Calculated properties

Pt(CH2CHCH2)2 + SiH3N(CH3)2 → Pt(CH2CHCH2)(N(CH3)2) + SiH3CH2CHCH2 (ligand exchange, gas phase) by transition-state theory with Eckart tunneling on PW6B95-D3(BJ)//ωB97X-D3(BJ) (remark: not checked against measurements) -> decadic logarithm of the reaction rate constant in cm³ per molecule per second at 100 °C in the high-pressure limit -30.3, decadic logarithm of the reaction rate constant in cm³ per molecule per second at 200 °C in the high-pressure limit -27.4, decadic logarithm of the reaction rate constant in cm³ per molecule per second at 300 °C in the high-pressure limit -25.5, decadic logarithm of the reaction rate constant in cm³ per molecule per second at 400 °C in the high-pressure limit -24.1